* (001)-oriented scheelite-type SrMoO4 surface in I41/a, No. 88: DFT-r2SCAN valence band maximum below the vacuum level 7.40 eV
* (110)-oriented Gd3Ga5O12 garnet surface: DFT-r2SCAN surface energy per unit area 1.87 J/m^2
* CaRhAs2 in Pnma: r²SCAN+rVV10 current spin polarisation (positive for majority spin) 0.00 %, root-mean-square Fermi speed ⟨v_F²⟩^(1/2) 4.03 10⁵ m/s, ħω_p (minimum over directions) 1.41 eV, ρλ 23.7 10⁻¹⁶ Ω m², ρ × λ (best axis) 16.0 10⁻¹⁶ Ω m², ρ × λ (worst-case axis) 95.6 10⁻¹⁶ Ω m²
* silver mercury gallium sulfide AgHg2GaS4 in Pmn21, No. 31: DD-r²SCANH with spin-orbit coupling excess of the smallest direct bandgap over the fundamental bandgap at the DD-r2SCANH level 0.00 eV
* strontium arsenide Sr3As4 in Fdd2, No. 43: DFT-r2SCAN lattice contribution to the thermal conductivity along a at 300 K (Boltzmann transport, r2SCAN functional) 1.73 W/(m·K), r2SCAN lattice thermal conductivity κL in the b direction at 300 K from the phonon Boltzmann equation 1.56 W/(m·K), κL,c(300 K) from DFT (r2SCAN) + phonon BTE 1.62 W/(m·K), thermal-conductivity-weighted median phonon mean free path at 300 K from r2SCAN BTE calculations 28.3 nm, κL (avg., isotopically pure, 300 K, r2SCAN-BTE) 1.64 W/(m·K), 4-phonon to total scattering rate ratio for heat-carrying modes (phonon BTE, r2SCAN, 300 K) 5.1 %
* intermetallic DyNi2Ga in Pnma, No. 62: DFT-r2SCAN mean atomic volume 15.7 Å^3/atom
* Hg2CdTe2Se in Cmc21, (010) surface: r²SCAN+rVV10 surface energy per unit area 0.28 J/m^2
* zinc aluminum sulfide Zn2Al2S5 in P21, No. 4: a photodiode's simulation (drift-diffusion, with HSE06's gap and AMSET on r²SCAN's bands) (remark: for evenly absorbed light, since the calculation absorbs none) photodiode cut-off frequency 1.55 GHz, J_sat 260.6 A/cm²